LaPb2TaO6 (space group C2/m)
functional: MACE-MPA-0 (machine-learned potential)
lowest optical phonon at the zone centre (negative if imaginary): -47.14 cm⁻¹

ordered Mg0.75Hg0.25S0.25Te0.75 (space group Pmm2)
functional: PET-OMat-S (machine-learned potential)
lowest optical phonon at the zone centre (negative if imaginary): 19.08 cm⁻¹

indium gallium zinc oxide InGaZnO4 (space group R3m)
functional: GGA-PBEsol
lowest optical phonon at the zone centre (negative if imaginary): 86.61 cm⁻¹

lithium aluminum bromide LiAlBr4 (space group Cmmm)
functional: PBE+D3(BJ)
remark: doubtful
lowest optical phonon at the zone centre (negative if imaginary): -56.22 cm⁻¹

titanium cobalt germanide TiCoGe2 (space group P4/mmm)
functional: MACE-MPA-0 (machine-learned potential)
lowest optical phonon at the zone centre (negative if imaginary): 89.13 cm⁻¹

Rh-Ni-Al compound RhNiAl2 (space group P4/mmm), external pressure of 6 GPa
functional: MACE-MPA-0 (machine-learned potential)
lowest optical phonon at the zone centre (negative if imaginary): 144.4 cm⁻¹

yttrium bismuth oxide Y2BiO2 (space group I4/mmm), under biaxial strain of -0.75% in the (001) plane
functional: GGA-PBEsol
lowest optical phonon at the zone centre (negative if imaginary): 64.18 cm⁻¹

K2Ca2AsBi (space group P4mm)
functional: GGA-PBEsol
lowest optical phonon at the zone centre (negative if imaginary): 43.80 cm⁻¹

ordered RbCsSe1.5S1.5 (space group Cm)
functional: PET-MAD-S 1.6 (machine-learned potential)
lowest optical phonon at the zone centre (negative if imaginary): 38.71 cm⁻¹

OsPSb (space group Pmn21)
functional: PET-MAD-S 1.6 (machine-learned potential)
lowest optical phonon at the zone centre (negative if imaginary): 101.8 cm⁻¹

ordered Ga0.5Al0.5P (space group Pmc21), uniaxially strained by -1.2% along [001]
functional: GGA-PBEsol
lowest optical phonon at the zone centre (negative if imaginary): 72.06 cm⁻¹
mean electronic relative permittivity: 9.394
long-wavelength refractive index (mean over directions): 3.065

Cu2GePBi (space group P4mm)
functional: PET-MAD-S 1.6 (machine-learned potential)
lowest optical phonon at the zone centre (negative if imaginary): -27.32 cm⁻¹

PbBaGe2O6 (space group P4/mmm)
functional: GGA-PBEsol
lowest optical phonon at the zone centre (negative if imaginary): 51.66 cm⁻¹

In3BP4 (space group P-43m)
functional: GFN1-xTB (tight binding)
lowest optical phonon at the zone centre (negative if imaginary): 57.75 cm⁻¹

Sc2GeSnO7 (space group Cm)
functional: MACE-MPA-0 (machine-learned potential)
lowest optical phonon at the zone centre (negative if imaginary): 35.33 cm⁻¹

Hg3S2Se (space group P3m1), at 4 GPa
functional: DFT-LDA
lowest optical phonon at the zone centre (negative if imaginary): 11.68 cm⁻¹

ordered In0.25Ga0.375Al0.375N (space group Pm)
functional: PET-OMat-S (machine-learned potential)
lowest optical phonon at the zone centre (negative if imaginary): 86.07 cm⁻¹

gallium aluminum arsenide GaAl2As3 (space group Imm2), external pressure of 6 GPa
functional: GGA-PBEsol
lowest optical phonon at the zone centre (negative if imaginary): 72.35 cm⁻¹
mean electronic relative permittivity: 10.16
long-wavelength refractive index (mean over directions): 3.187

Zn2Sc2S5 (space group P-3m1)
functional: PET-OMat-S+D3(BJ) (machine-learned potential)
lowest optical phonon at the zone centre (negative if imaginary): -56.18 cm⁻¹

HfMo2N3 (space group Immm)
functional: SevenNet-0 (machine-learned potential)
lowest optical phonon at the zone centre (negative if imaginary): -146.1 cm⁻¹

ordered Cd0.5Zn0.5O (space group P3m1), (0001) biaxial strain, ε∥ = +2.4%, ε⊥ = 0
functional: GGA-PBEsol
lowest optical phonon at the zone centre (negative if imaginary): 70.73 cm⁻¹

D022 NbAl3 (space group I4/mmm)
functional: GGA-PBE
lowest optical phonon at the zone centre (negative if imaginary): 170.0 cm⁻¹

LuOCl (space group P4/nmm)
functional: DFT-LDA
lowest optical phonon at the zone centre (negative if imaginary): 93.28 cm⁻¹
mean electronic relative permittivity: 4.683
long-wavelength refractive index (mean over directions): 2.164
birefringence (extraordinary less ordinary index): -0.057

Pt-Mg compound PtMg2 (space group Fm-3m)
functional: PET-OMat-S (machine-learned potential)
lowest optical phonon at the zone centre (negative if imaginary): 187.9 cm⁻¹

ordered Cd0.5Zn0.5Se (space group R3m), at the lattice parameters of CdZnS2
functional: MACE-MPA-0 (machine-learned potential)
lowest optical phonon at the zone centre (negative if imaginary): 22.30 cm⁻¹

alpha-cristobalite SiO2, shear strain of +2.25% between the [110] and [001] directions
functional: r²SCAN
lowest optical phonon at the zone centre (negative if imaginary): 46.51 cm⁻¹

Na4CTe6O (space group P-62m)
functional: SevenNet-0 (machine-learned potential)
remark: doubtful: it relaxed to a cell whose proportions differ from the given one's by over 8%
lowest optical phonon at the zone centre (negative if imaginary): -366.2 cm⁻¹

Mg3SbBi (space group P3m1), under biaxial strain of -1.6% in the (0001) plane
functional: r²SCAN
lowest optical phonon at the zone centre (negative if imaginary): 69.74 cm⁻¹

InGaAsSb (space group R3m), on the lattice of InGaPSb
functional: PW91
lowest optical phonon at the zone centre (negative if imaginary): 41.63 cm⁻¹

Al2B3N2P3 (space group Cm)
functional: MACE-MPA-0 (machine-learned potential)
lowest optical phonon at the zone centre (negative if imaginary): 100.4 cm⁻¹

mercury zinc sulfide HgZn2S3 (space group P3m1)
functional: PET-MAD-S 1.6 (machine-learned potential)
lowest optical phonon at the zone centre (negative if imaginary): 17.63 cm⁻¹

InAlSb2 (space group R3m), +1.5% biaxial strain in the (0001) plane
functional: GGA-PBEsol
lowest optical phonon at the zone centre (negative if imaginary): 39.00 cm⁻¹